First-principles data

When MgBiSbF₈ [Cm] is calculated with HSE06+D3(BJ) (remark: doubtful: the cell and its end members may not have kept one structure), the mixing energy relative to MgSb₂F₈ and MgBi₂F₈ in the C2/m structure is 9.129 meV atom⁻¹.